migration of ruthenium in the plane of the coincidence interface between Rh(111) and the Ti-terminated (111) face of TiN (matched at 16:13 surface cells, rotated by 13.9°, TiN strained by -0.4% and -0.4%) was studied in RPBE (remark: the same calculation in r2SCAN missed its lab check; an idealized interface; metastable, as the host can rebuild around the defect; not relaxed in its magnetic state), where its activation energy in the easiest direction minus the bulk's equals -0.39 eV and its activation energy in the easiest direction minus the bulk's, plus the segregation energy equals -0.32 eV.

Au self-diffusion along the Σ9 (114)[1-10] symmetric tilt grain boundary in fcc Au was studied in DFT-PBEsol (remark: the same calculation in r2SCAN missed its lab check; may depend on the cell's width), where its activation energy in the easiest direction minus the bulk's equals -0.48 eV.

Within RPBE, Ti diffusion along the Σ13 (31-40)[0001] symmetric tilt grain boundary in hcp Ru (remark: the same calculation in r2SCAN missed its lab check; may depend on the cell's width) is found to have an activation energy in the easiest direction minus the bulk's of -1.74 eV and an activation energy in the easiest direction minus the bulk's, plus the segregation energy of -2.53 eV.

Within DFT-PBEsol, GB diffusion of Ga in the Σ5 (210)[001] symmetric tilt GB of fcc Cu (remark: the same calculation in r2SCAN missed its lab check; may depend on the cell's width) is found to have an activation energy in the easiest direction minus the bulk's of -1.16 eV and an activation energy in the easiest direction minus the bulk's, plus the segregation energy of -1.38 eV.